First-principles data

When ruthenium incorporated on the silicon sublattice (RuSi) in 3C-SiC [No. 216] (neutral) is calculated with r2SCAN + T-matrix (remark: not checked against measurements), the resonant phonon-scattering frequency is 4.5 THz.